First-principles data

r²SCAN+rVV10 run on Me2AlCl on bare GaP(110), non-dissociative adsorption, θ = 0.80 nm⁻² finished: shortest adsorbate–surface Al–P distance = 2.45 Å, shortest adsorbate–surface Cl–Ga distance = 2.42 Å, largest change in Al-Cl bond length on adsorption = 0.177 Å, largest change in Al-C bond length on adsorption = 0.036 Å